Within HSE06, Ga-site Fe next to interstitial N in gallium mononitride (charge +1, spin 5/2, about C1 symmetry, nucleus: Ga with 4 N at 1.89 to 1.91 Å, 3.63 Å from the atom with the most spin) (remark: a state with opposed spins is lower; not HSE06's ground state) is found to have a nuclear quadrupole coupling constant (NQCC) of gallium-69 of 47.2 MHz, an asymmetry parameter η of 0.08, a Voronoi atomic spin population ρ of -0.013 electrons, a PAW-sphere s spin population of the atom of -0.004 electrons, a site-projected net spin of p character (PAW sphere) of -0.020 electrons and an integrated d spin density inside the atomic PAW sphere of 0.001 electrons.

Within HSE06, Ga-site Li next to O-site S in β-gallium sesquioxide (charge +1, spin 1/2, on the Ga site with 4 O at a mean 1.84 Å and the O site with 3 Ga at a mean 1.91 Å, about C1 symmetry, nucleus: Ga with 4 O at 1.81 to 1.94 Å, 2.94 Å from the atom with the most spin) (remark: this charge is never the stable one) is found to have a nuclear quadrupole coupling constant (NQCC) of gallium-69 of 46.9 MHz, an asymmetry parameter η of 0.71, a Voronoi atomic spin population ρ of 0.003 electrons, a PAW-sphere s spin population of the atom of 0.001 electrons, a site-projected net spin of p character (PAW sphere) of 0.003 electrons and an integrated d spin density inside the atomic PAW sphere of 0.001 electrons.